Computed values

hydroxylated (-111) surface of monoclinic HfO<sub>2</sub> with 2.3 terminal and 2.3 bridging OH groups per nm², O atom (bonded to C, and to Hf of the surface; O-C 1.16 Å, O-surface Hf 2.50 Å) of intact adsorbed Co(CO)3(NO), adsorbed at an areal density of 0.76/nm² / HSE06 ΔSCF on r2SCAN+rVV10 geometries (remark: its lab check passed, but had no case like this; a bond of the surface opens) / O 1s core-level binding energy (CLBE, from the surface's pre-adsorption vacuum level, aligned to one measured peak): 538.53 eV / O 1s core-level shift with respect to the substrate line: 3.33 eV